DFT-r2SCAN gives ZrNi2ZnAl4 (I4/mmm) a D(EF) of 0.40 per eV per atom.
r2SCAN+rVV10 predicts that Y4SnSbTe2 (P2/m) has a D(EF) of 0.25 per eV per atom.